{"formula": "NaTa3O8", "sg": "Ibam", "case": "O vacancy, site 16k at 0.19 0.36 0.3, in the growth that favours it most", "xc": "r2SCAN with HSE06 band edges", "remark": "further charges may be stable", "E_form (EF at midgap) [eV]": -2.12}